First-principles data

With r2SCAN+rVV10, we obtain for YCuSnTe3 (P21/m) a formation energy of -0.75 eV/atom.